crystal	case	theory	remark	result
aluminium nitride	B replacing Al adjacent to Si replacing Al (B_Al–Si_Al), charge 0, spin 1/2, about C1 symmetry, nucleus: Al with 4 N at 1.88 to 1.94 Å and 1 B at 2.46 Å, 2.46 Å from the atom with the most spin	r2SCAN on HSE06 geometries	-	quadrupole coupling eQVzz/h of ²⁷Al -2.04 MHz; net spin on the atom (in its Voronoi cell) 0.068 electrons
bare GaN(10-10)	F atom (bonded to Si, and to Ga of the surface; F-Si 1.92 Å, F-surface Ga 1.92 Å) of intact adsorbed SiF4, coverage 1.01 per nm²	PBEsol ΔSCF on r2SCAN+rVV10 geometries	its lab check passed, but had no case like this; partly dissociated, with a bond stretched by over 18%	core-level F 1s binding energy (from the vacuum level of the adsorbate-free surface, calibrated to one measured line) 690.59 eV
Hf monomer on Ir(111)	-	transition-state theory on r2SCAN+rVV10	this method missed its lab check on barriers	rate per path of hopping in the easiest direction (25 °C) 38000 s⁻¹; rate per path of hopping in the easiest direction (100 °C) 1.4e+06 s⁻¹; rate per path of hopping in the easiest direction (250 °C) 8.1e+07 s⁻¹; rate per path of hopping in the easiest direction (400 °C) 7.7e+08 s⁻¹
amorphous In-Ga-Zn-O (In:Ga:Zn = 1:4:1)	O atom (bonded to 2 Ga at 1.82 to 1.85 Å), defect-free, quenched sample 6	r²SCAN	such values missed their lab check; a learned potential made the glass; the sign means little, as η is near 1	quadrupole coupling C_Q of ¹⁷O -4.80 MHz; field-gradient asymmetry η 0.97
SiH3Cl(ads) → SiH2Cl(ads) + H(ads) on acac-precovered (1.9 nm⁻²) Ni/Si-terminated NiSi(111)	1.54 nm² cell, acac: acetylacetonate	r2SCAN+rVV10//rev-vdW-DF2	not checked against measurements	reaction energy (each species adsorbed separately) -1.18 eV
pristine Ag(111)	Cl atom (in Cl4Mo; bonded to Mo, and to Ag of the surface; one of 3 alike) of the adsorbed product of the step MoCl5 → MoCl4* + Cl*, coverage 0.87 per nm²	RPBE ΔSCF on r2SCAN+rVV10 geometries	not checked against measurements; may be in another magnetic state; the product may have lower forms	core-level Cl 2p3/2 binding-energy shift (relative to Cl bonded to H in gaseous HCl, after adding the adsorbate-free surface's work function) -6.08 eV
gaseous RhF6	name: rhodium hexafluoride	G0W0@ωB97X-D3(BJ)//ωB97X-D3(BJ)	not checked against measurements	binding energy of occupied level 13 (counted from the highest, with levels of like energy grouped) 37.7 eV
O vacancy near the o-Hf0.5Zr0.5O2(100)/a-Al2O3 interface	3.3 Å into the orthorhombic Hf0.5Zr0.5O2 from interface 1, at a site bonded to 1 Hf + 2 Zr	HSE	one site in one model; this method missed its lab check	vertical level above valence band of orthorhombic Hf0.5Zr0.5O2 (charge +2 to +1) 4.93 eV; relaxation energy after the vertical transition (charge +2 to +1) 1.10 eV; vertical level above valence band of orthorhombic Hf0.5Zr0.5O2 (charge +1 to +2) 2.65 eV; relaxation energy after the vertical transition (charge +1 to +2) 1.18 eV; mass-weighted displacement ΔQ between the charge states (+2/+1) 4.0 amu^½ Å
the gas-phase dissociative electron attachment e⁻ + CoH(cod) → CoH⁻ + cod	cod: 1,5-cyclooctadiene	ωB97M-V//ωB97X-D3(BJ)	not checked against measurements; a ground state's spin is unsure	thermochemical threshold energy at 0 K 0.98 eV
inward diffusion of B at the Al-terminated NiAl(100) surface	1.5 B atoms/nm², from its most stable site on the surface to that up to 2.15 Å deep	RPBE + harmonic transition-state theory on rescaled rev-vdW-DF2 geometries and vibrations	not checked against measurements; the saddle leads to a state with a displaced host atom	log10 of the rate constant in s⁻¹ (200 °C) -10.0; log10 of the rate constant in s⁻¹ (300 °C) -6.0; log10 of the rate constant in s⁻¹ (400 °C) -3.1
InP (F-43m) with Mn on 3.12% of the In sites (6.1×10²⁰ cm⁻³)	periodic array of neutral dopants, at the undoped r2SCAN+rVV10 lattice, site symmetry -43m, no spin-orbit coupling	r²SCAN	the same calculation in HSE06 missed its lab check	calculated change in the band gap on doping (between the host-like band edges) -0.014 eV
α-SiO2 (cristobalite) (101) functionalized with 4.9 OCH3 groups per nm²	etch step (*O)3Si(OCH3) + H2O(g) → (*O)2Si(OCH3)(OH) + *OH (H2O breaking the Si-O back bond), 1.63 nm² cell	HSE06-D3(BJ)//r2SCAN+rVV10 with a ωB97M-V cluster correction	r2SCAN+rVV10 missed its lab check on barriers	activation barrier (from the adsorbed state) 1.83 eV; transition-state energy (relative to the separated reactants) 1.45 eV; reverse barrier 1.13 eV